| Crystal | Case | Method | Remark | Surface reaction barrier from the adsorbed reactant, E_act [eV] | TS energy vs. separated reactants [eV] | Reverse activation energy [eV] | Energetic span δE, max(Ej − Ei) with state j after state i [eV] |
|---|---|---|---|---|---|---|---|
| pristine Cu(111) surface | reaction H2O → OH* + H* (dissociative adsorption), 0.88 nm² surface cell | RPBE//r²SCAN+rVV10 | r2SCAN+rVV10 missed its lab check on barriers | 1.44 | 1.51 | 0.99 | 1.51 |